Computed values

We ran WC on In4SiO8 (C2/m, no. 12) (under an applied pressure of 8 GPa) and found that its computed bandgap is 0.99 eV.
When C5H5ClIAs (P2_1/m, no. 11) (under an applied pressure of 1 GPa) is calculated with r2SCAN (remark: doubtful), the average electron effective mass is 1.54 m0.
We ran PBEsol on SnHg4Se2Te3 (R3m) and found that its average volume per atom is 26.0 Å^3/atom.
When ZrNiSi2 (Pmn21) is calculated with PBEsol, the DOS near EF (about ±0.2 eV) is 0.297 states/eV per atom.
We ran optB86b-vdW on SnFeNbLi (F-43m, no. 216) ((001) biaxial strain, ε = +1%) and found that its total energy per atom referenced to zero strain is 2.293 meV/atom and its ⟨σ∥⟩ (tension positive) is 2.531 GPa.
We ran HSE06 on CuK2C2O6 (Fdd2, no. 43) (under an applied pressure of 3 GPa) (remark: doubtful: the result may have an error that comes from the set-up or the analysis) and found that its hole eff. mass (directional harmonic avg.) is 4.002 m0.
When AuKH3 (I4/mmm, no. 139) is calculated with evGW0@r2SCAN, the computed bandgap is 3.07 eV.
When Sc3Zr2Co2 (C2/m) is calculated with PBEsol, the formation enthalpy is -0.24 eV per atom.
We ran r2SCAN on InBi (indium monobismuthide) (P4/nmm, no. 129) (biaxially strained by +4.5% in the (100) plane, cell otherwise fixed) and found that its minimum optical phonon frequency ω_min at the Γ point (imaginary modes negative) is 30.73 cm^-1.
When CH3F2NOS (P-1, no. 2) ((100) biaxial strain, ε = +2%) is calculated with HSE06+D3, the computed smallest direct gap is 7.020 eV, the total energy per atom referenced to zero strain is 0.038 meV/atom and the ⟨σ∥⟩ (tension positive) is 0.294 GPa.
When Ta4BC (P4/mbm, no. 127) is calculated with optB86b-vdW (remark: doubtful: it includes the strain energy of another functional's geometry), the formation enthalpy is -0.37 eV per atom.
When Co5Ga4Al (P4/mmm) (-0.75% uniaxial strain along [110]) is calculated with r2SCAN+rVV10, the total energy per atom referenced to zero strain is 0.547 meV/atom and the uniaxial stress σ (positive in tension) is -2.067 GPa.
We ran rVV10 on PtSn2VSe8 (P3m1, no. 156) (-1.6% [0001] uniaxial strain) and found that its net magnetization is 0.11 Bohr magnetons per atom.
When A15 trimolybdenum silicide ((001) biaxial strain, ε = +1.5%) is calculated with PBEsol, the total energy per atom referenced to zero strain is 10.66 meV/atom and the ⟨σ∥⟩ (tension positive) is 7.878 GPa.
We ran r2SCAN on AgPt2PdO6 (Cmmm, no. 65) (biaxially strained by +2.4% in the (001) plane, cell otherwise fixed) and found that its computed bandgap is 0.00 eV.
We ran HSE06 on Rh6CrLa (P4/mmm, no. 123) and found that its minimum optical phonon frequency ω_min at the Γ point (imaginary modes negative) is 46.04 cm^-1.
We ran HSE06 on AuNi2Hf2 (P4/mbm, no. 127) (remark: doubtful: it includes the strain energy of another functional's geometry) and found that its formation enthalpy is -0.57 eV per atom.
When NbMo3Se8 (P-6m2, no. 187) is calculated with rMS-RPBEl, the DOS near EF (about ±0.4 eV) is 0.230 states/eV per atom.
When PbSrAsSbO6 (F-43m) is calculated with WC, the average electron effective mass is 0.25 m0.
When MgHg3CdSe5 (Imm2, no. 44) (under an applied pressure of 1.5 GPa) is calculated with PBEsol, the average volume per atom is 27.5 Å^3/atom.
We ran HSE12s on Al2PtEu (R3m, no. 160) and found that its spin polarisation near the Fermi level is 34.25 %, its largest atomic spin magnetic moment is 7.080 μB and its energy difference ΔE with respect to the Cmcm phase is 65.77 meV/atom.
We ran rev-vdW-DF2 on SnSi3O6 (R3, no. 146) and found that its elastic modulus C33 is 38.41 GPa, its elastic modulus C44 is 5.52 GPa and its VRH Poisson's ratio is 0.287.
We ran HSE06 on ZnMnF4 (P1, no. 1) (remark: not the ground state) and found that its computed bandgap is 3.83 eV.
When C12H12N2Te2 (P-1, no. 2) (under an applied pressure of 6 GPa) is calculated with r2SCAN+D3(BJ), the unit cell dimension a is 6.335 Å, the lattice constant b is 6.717 Å, the unit-cell parameter c is 7.214 Å, the mass per unit volume is 2.925 g/cm3, the average nearest-neighbor distance ⟨dNN⟩ is 1.211 Å and the shortest N–neighbor distance in the first coordination shell is 1.331 Å.